DFT results

| crystal | case | method | remark | result |
|---|---|---|---|---|
| a-InGaZnO (In:Ga:Zn = 1:3:6) | O atom (bonded to 4 Zn; 3.85 Å from the defect) at interstitial H (charge +1; as a hydroxyl; nearest metals Zn at 2.3 Å, Ga at 2.5 Å, Ga at 2.6 Å, Zn at 2.7 Å and Ga at 3.1 Å) | LAK on r²SCAN geometries | such values missed their lab check; a learned potential made the glass | C_Q(¹⁷O) -1.05 MHz |
| (101) face of α-cristobalite (SiO₂) bearing 4.9 single silanols (≡Si–OH) per square nanometre | reaction O-La(C5H5)2* + H2O → O-La(C5H5)(OH)* + CpH (co-reactant's ligand exchange; following O-H* + LaCp3 → O-La(C5H5)2* + CpH; the grafted La is bonded to two O and two OH of the surface), A_cell = 1.63 nm² | transition-state theory on HSE06-D3(BJ)//r²SCAN+rVV10 | r2SCAN+rVV10 missed its lab check on barriers; a lower path may exist | log10 of the reaction rate per free site (s⁻¹) from the gas phase at 1 Torr and 100 °C -0.3; log10 of the reaction rate per free site (s⁻¹) from the gas phase at 1 Torr and 200 °C 0.4; log10 of the reaction rate per free site (s⁻¹) from the gas phase at 1 Torr and 300 °C 0.9; log10 of the reaction rate per free site (s⁻¹) from the gas phase at 1 Torr and 400 °C 1.3; common logarithm of the rate coefficient in s⁻¹ for reaction from the adsorbed state at T = 100 °C 0.8; common logarithm of the rate coefficient in s⁻¹ for reaction from the adsorbed state at T = 200 °C 3.5 |
| a free-standing (0001) film of 6 cation layers cut from wurtzite (P63mc) ZnO | 2×2 cell, with 4 × (F⁻ added on the positive face and H⁺ added on the negative face) per 36 Å² cell | r²SCAN+rVV10 | not checked against measurements; the relaxation didn't fully converge; without spin, though a triplet is lower in r2SCAN+rVV10 | cation Bader charge averaged over cation layer 1 (layer 1 at the positive polar face) 1.46 e; cation Bader charge averaged over cation layer 2 (layer 1 at the positive polar face) 1.29 e; cation Bader charge averaged over cation layer 3 (layer 1 at the positive polar face) 1.27 e; cation Bader charge averaged over cation layer 4 (layer 1 at the positive polar face) 1.27 e; cation Bader charge averaged over cation layer 5 (layer 1 at the positive polar face) 1.27 e; cation Bader charge averaged over cation layer 6 (layer 1 at the positive polar face) 0.97 e |
| Cl diffusion along the Σ5(310)[001] STGB in fcc Cu | - | r²SCAN | this method missed its lab check | solute segregation energy from the preferred site in bulk copper (negative for binding) -1.31 eV |
| free-standing θ-Al₂O₃(2̄01) slab (C2/m) with 6 cation layers | Miller indices referred to a 11.8 × 2.9 × 5.6 Å cell, 2×1 surface cell, 2 HF adsorbed per 41 Å² cell on each surface | PBEsol on r²SCAN+rVV10 geometries | not checked against measurements | γ_surf (mean of both faces, relative to the crystal and free HF at 0 K) -0.42 J m⁻²; total energy referenced to the bulk alpha phase (corundum structure, R3̄c) and isolated HF molecules (T = 0 K) 4.2 meV per cation; ΔE of the parent bulk vs. α (corundum, R3̄c) 94.7 meV per cation; mean HF uptake energy per molecule, relative to the adsorbate-free film (negative if downhill) -2.197 eV |
| O vacancy with added 2 F near the interface of SiO2 on Si(001) (model 2) | depth in a-SiO₂ = 1.4 Å, relative to interface 1 | r²SCAN | one site in one model; not checked against measurements | energy required to remove 2 F as free atoms, with the charge staying at 0 10.49 eV; binding energy of 2 F atoms with respect to free atoms, positive for bound, Fermi level at the Si valence-band edge 10.49 eV; Eb(2 F), free-atom reference, positive if bound, EF = E_VBM + Eg/2 of Si 10.49 eV; binding energy relative to 2 free F atoms (positive if bound), Fermi level at the CBM of Si 10.49 eV |
| MgO | Hf substitutional on Mg, net spin moment: 1 μB for charge +1, 2 μB for charge 0 | DD-r²SCAN | such barriers missed their lab check, and real ones can be far lower | electron capture barrier Eb (classical, CCD, initial charge state q = +1) 0.01 eV; Eb (Marcus), electron capture, q = +1 0.01 eV |
| hydroxylated m-ZrO₂(1̄11) at a bridging OH coverage of 4.5 nm⁻² | Zr atom (in C7H11NZr; bonded to N and 5 C, and to 3 O of the surface) of the adsorbed product of the step O-H* + O-Zr(C5H5)(NMe2)2* → (O)2Zr(C5H5)(NMe2)* + HNMe2 (earlier: ZrCp(NMe2)3 binds at O-H and loses NMe2 as HNMe2), adsorption density 0.75 nm⁻² | r²SCAN ΔSCF on r²SCAN+rVV10 geometries | its lab check passed, but had no case like this; its calibration, in a metal, may not carry over; the product may have lower forms; less sure for a transition metal in a compound | Zr 3d5/2 core ionization energy (relative to the vacuum level of the surface with no adsorbate, calibrated using one experimental peak) 185.58 eV |